alpha-quartz silica, nearest-neighbor C_{O}–N_{O} pair, charge +1, atom: Si with 3 O at 1.60 to 1.62 Å and 1 N at 1.89 Å, 1.9 Å from the defect
functional: PBEsol ΔSCF on r2SCAN geometries
remark: such values missed their lab check; the frozen core may make Si's shifts 10 to 20% too large
ΔBE(Si 2p) vs. defect-free bulk: 1.29 eV

anatase-phase TiO2, (101) film, +2% epitaxial strain, C2/m structure
functional: HSE06 on r2SCAN+rVV10 geometries
remark: not checked against measurements
calculated band-gap energy: 3.71 eV